HSE06 on r2SCAN geometries gives an O atom (bonded to 1 In and 2 Ga; 2.97 Å from the defect) at interstitial H (charge -1; as a hydroxyl; nearest metals Ga at 2.4 Å, Ga at 2.4 Å, Zn at 2.5 Å, In at 3.1 Å and In at 3.2 Å) in a-InGaZnO4 obtained at a quenching rate of 3 K ps⁻¹ (remark: such values missed their lab check; a learned potential made the glass; metals trap two of the electrons, and in HSE06 such forms are almost never as stable as charge +1; includes a lasting rearrangement of the glass) a ¹⁷O quadrupolar coupling constant C_Q of 6.28 MHz.
HSE06 on r2SCAN geometries predicts that an O atom (bonded to 1 In and 3 Zn; 2.95 Å from the defect) at an O vacancy (charge +2; the missing O was bonded to 2 In and 1 Zn; nearest metals In at 2.3 Å, Zn at 2.3 Å, In at 2.7 Å, Zn at 2.8 Å and Zn at 2.9 Å) in amorphous oxide of In and Zn in the atomic ratio 1:3 (remark: such values missed their lab check; a learned potential made the glass) has a ¹⁷O quadrupolar coupling constant C_Q of 3.00 MHz.